Calculated properties

transition-state theory on optB88-vdW//r2SCAN+rVV10 run on amorphous SiO2 with an OH density of 4.1 per nm², holding the product of O-H* + MoO2Br2 → O-MoO2Br* + HBr, reaction MoO2Br* + H2 → MoHO2* + HBr, 10 Pa gas pressure, 1.45 nm² cell (remark: not checked against measurements; one patch of a glass that a learned potential made; the reference surface relaxed to a lower form; the slab has a lower form) finished: Ea,des of the gaseous product at 250 °C (Arrhenius) = 0.26 eV, log10 k in s⁻¹ for the product desorption step at 250 °C = 12.6